LDA+SOC run on HfZrS₂Se₂ (P3m1), +2.4% biaxial strain parallel to (0001), zero out-of-plane strain finished: mean electron mass = 0.57 electron masses
WC run on BaSrSnTiO₆ (Pmmm) finished: mean electron mass = 0.39 electron masses
r²SCAN run on K₃SbCl₆ (Fm3̄m) finished: mean electron mass = 0.69 electron masses
PW91 run on HgIn2As2Br2 (C2), +3.38% shear strain between [001] and [010] finished: mean electron mass = 0.23 electron masses
GGA-PBEsol run on Zr₂GeSiO₈ (C2/m) finished: mean electron mass = 0.43 electron masses
GGA-PBE run on NaSbF₆ (Fm3̄m), ε_[110] = +1.6%, uniaxial finished: mean electron mass = 0.91 electron masses
GGA-PBE run on LiBaScTeO₆ (F4̄3m) finished: mean electron mass = 1.20 electron masses
LDA run on AlCl₃ (C2/m), biaxially strained by -2.4% in the (001) plane finished: mean electron mass = 0.90 electron masses
revPBE run on SnSiC2 (P63mc), +3% shear strain between [1-100] and [0001] (remark: doubtful) finished: mean electron mass = 0.31 electron masses
r²SCAN run on GeSi₅N₈ (Pm), biaxially strained by -1% in the (010) plane finished: mean electron mass = 0.47 electron masses
GGA-PBEsol run on ZrSiO₄ (Cmmm), under 3 GPa pressure finished: mean electron mass = 0.59 electron masses
GGA-PBEsol run on SiO₂ (P6₂22), biaxially strained by +2% in the (101̄0) plane finished: mean electron mass = 0.52 electron masses [measured: SiO2 (amorphous): electron mass 0.5 m_e (film, tunnelling effective mass, thermally grown thin oxide, Fowler-Nordheim tunnelling)]
r²SCAN+rVV10 run on TiZrGe₂O₈ (I4̄m2) (remark: doubtful) finished: mean electron mass = 3.71 electron masses
r²SCAN+rVV10 run on GaAlSb2 (Cm), +0.8% uniaxial strain along [001] finished: mean electron mass = 0.12 electron masses
PBE+D3(BJ) run on In₄Ga₄P₅As₃ (Cm) finished: mean electron mass = 0.05 electron masses
GFN1-xTB (tight binding) run on WSSe (Cm) (remark: doubtful) finished: mean electron mass = 0.88 electron masses